First-principles data

At the rev-vdW-DF2//r2SCAN+rVV10 level, the reaction Hf(MeCp)2Me(OMe) → Hf(MeCp)2(OMe)* + Me* (Hf(MeCp)2Me(OMe) = methoxo(methyl)bis(methylcyclopentadienyl)hafnium) at a full inhibitor layer of butylphosphonic acid (bound by BuPO3H2 → PC4H10O3* + ½ H2; 5.4 per nm²) on bare copper(111) (slab cell with a surface area of 1.48 nm²) (remark: not checked against measurements; a product has no bond to the surface, and might desorb; a surface atom is drawn up, over an unknown barrier; the inhibitors move aside, over an unknown barrier) shows a final-state energy with products adsorbed, relative to reactants at infinite separation of 2.10 eV.
According to r2SCAN+rVV10//rev-vdW-DF2, MoOI2(ads) → MoI2(ads) + O(ads) on hexagonal MoSi2(10-11) (Si termination) (remark: this method puts whole depositions too far uphill) has a reaction energy with each species adsorbed separately of 0.08 eV.
At the rev-vdW-DF2 level, Al(CH3)2Cl* + TaI5* -> Al(CH3)2ClI* + TaI4* on Al-terminated Al3Ta (110) (remark: this method puts whole depositions too far uphill) shows a reaction energy with each species adsorbed separately of -0.98 eV.
According to RPBE//rev-vdW-DF2, CH2NCH* dissociation into CH2* and HCN* on the Hf/N-terminated HfN(100) surface (remark: not checked against measurements; the program warned about an electronic state) has a reaction energy with each species adsorbed separately of -0.20 eV.